Computed values

[DD-r²SCANH] ZrGeO₄ (Cmmm), uniaxially strained by -2.25% along [100]: computed E_gap = 3.9 eV
[DFT (PBEsol)] Ba₂Y₂Zn₃Ag₅ (P1): E_f = -0.2 eV atom⁻¹
[PET-OMAD-S+D3(BJ) (machine-learned potential)] Ba5Ta4O15 (P-3m1), +3% biaxial strain in the (0001) plane: strain-induced change in total energy = 19.88 meV per atom, direction-averaged in-plane stress σip (positive for tension) = 7.387 GPa
[DFT (r2SCAN)] Sn₇S₂SeTe₄ (R3m): V/N = 30 Å³ per atom
[hybrid DFT (HSE06)] WAs₂ (P6̄m2): E_f = -0.1 eV atom⁻¹
[r²SCAN50] SnCd₄SeTe₄ (R3m): computed E_gap = 3.0 eV
[DFT (PBEsol)] SrMg₃SnN₄ (Cm), (001)-plane biaxial strain: +0.75%: V/N = 14 Å³ per atom
[hybrid DFT (HSE06)] VAg₂ (P6/mmm) (remark: not the ground state; doubtful): density of states N(E) averaged over approximately EF ± 0.2 eV = 0.288 states/eV per atom, average Fermi velocity = 4.578 10⁵ m/s
[DFT (PBEsol)] SnPb₆S₃Te₄ (Cm): E_f = -0.4 eV atom⁻¹
[hybrid DFT (HSE06)] Mg2ScPd (F-43m) (remark: without LO-TO splitting): highest-frequency Γ mode without LO–TO splitting = 290 1/cm
[DFT (PBEsol)] Cs2Pt (Fm-3m): V/N = 41 Å³ per atom
[BLYP] Ga₃InN₃As (P3m1): density of states N(E) averaged over approximately EF ± 0.2 eV = 0.152 states/eV per atom